Calculated properties

We ran r2SCAN meta-GGA on monoclinic ordered Cs0.4Na0.6H in C2/m and found that its Na–H nearest-neighbor distance is 2.22 Å and its Cs–H nearest-neighbor distance is 3.11 Å.